{"compound": "Ba1 K2 Sn1 Te4", "space_group": "I4̄2m, No. 121", "method": "r2SCAN+rVV10", "magnitude of the Ba quadrupole coupling constant [MHz]": 47.7, "highest nuclear quadrupole resonance frequency of barium [MHz]": 23.9, "main component V_zz of the EFG tensor at Sn [×10²¹ V/m²]": 0.41, "electric field gradient asymmetry η at the tin nucleus": 0.00, "main component V_zz of the EFG tensor at Te [×10²¹ V/m²]": 54.6, "electric field gradient asymmetry η at the tellurium nucleus": 0.16}
{"compound": "LaNiGeSi2", "space_group": "I4mm", "method": "DFT (r2SCAN)", "La 5d PDOS at E_F (states/eV/La atom)": 0.18, "La 4f PDOS at E_F (states/eV/La atom)": 0.081, "Ni 3d PDOS at E_F (states/eV/Ni atom)": 0.17, "Ge 4s PDOS at E_F (states/eV/Ge atom)": 0.013, "Ge 4p PDOS at E_F (states/eV/Ge atom)": 0.16, "Si 3p PDOS at E_F (states/eV/Si atom)": 0.14}
{"compound": "Ge7 Hf4 In1", "space_group": "I4̄m2, No. 119", "method": "DFT (r2SCAN)", "ħω_p [eV]": 2.84, "RMS Fermi velocity [×10⁵ m/s]": 5.26, "ρ_0 × λ [×10⁻¹⁶ Ω m²]": 34.5, "ħω_p,min [eV]": 1.88, "max. plasma freq. [eV]": 3.22, "ρ_0λ along the best axis [×10⁻¹⁶ Ω m²]": 27.2}
{"compound": "In2 Mn1 O8 Pu1", "space_group": "Cmmm, No. 65", "method": "r2SCAN shifted to the HSE06 gap", "calculated excess of the optical onset over the energy gap [eV]": 0.31, "direct-transition absorption onset at α = 10 × 10⁴ cm⁻¹ [eV]": 2.65, "direct absorption coefficient at 589 nm [per μm]": 0.15, "ideal solar conversion efficiency of a 0.5 micron thick PV cell without phonon-assisted absorption [%]": 16.1}